* AlGaAuZr (#47): r2SCAN meta-GGA mean interband ε″ (800–2500 nm) 23
* CsW(PO4)2 (C2/m): r²SCAN+U average on-site plus induced spin moment μ_s per W 1 μB
* Nd3N2SeBr (Pnma): HSE06 hybrid DFT (remark: 4f levels left out) calculated VBM–CBM gap 1.8 eV
* Y4Rh3Ga (Pmm2): r2SCAN meta-GGA bulk modulus K 89 GPa
* Sn2Au2PdSb2 (#12): r2SCAN meta-GGA CIE L* 87, CIELAB red-green coordinate a* -1, colour coordinate b* 0.00, CIELAB chroma 1
* Pd3Sr2O8 (#166): r2SCAN meta-GGA effective mass of holes in the a–b plane 4.2 m_e, hole eff. mass (c direction) 1.6 m_e
* MnAl2Cl8 (C2/c): r²SCAN+U+rVV10 valence-band separation E_v1 − E_v2 within the VBM spin channel 0.03 eV
* (NH4)2NbCl6 (Fm-3m): r²SCAN+rVV10 EFG V_zz (N) -0.06 ×10²¹ V/m², asymmetry parameter η of the N EFG tensor 0.00, N quadrupolar coupling constant C_Q (absolute value) 0.030 MHz, highest pure quadrupole resonance frequency of nitrogen 0.022 MHz, EFG V_zz (H) 3.10 ×10²¹ V/m², asymmetry parameter η of the H EFG tensor 0.00